[PBEsol] monoclinic Co2La6N (C2/m, no. 12), (110) surface plane, 11.2 Å film: E_vac − EF = 2.55 eV
[r²SCAN] triclinic Bi4Pb7Se13 (P-1, no. 2), neutral copper at an interstitial site, 48-atom cell, from the pure elements: formation enthalpy = 1.11 eV
[r2SCAN+D3(BJ)] trigonal MoNbS6W (P3m1, no. 156), arsenic at the sulfur position (site 1 of 6), 1 in 24: unit-cell edge length a = 3.222 Å, length of lattice vector c = 18.29 Å, average of the 3 shortest interatomic distances from the doping site = 2.613 Å, atomic volume change ΔΩ/Ω0 = 0.153 %
[LDA] Hf4NO (P21/c), (001) surface, 14.0 Å film: E_vac − EF = 3.34 eV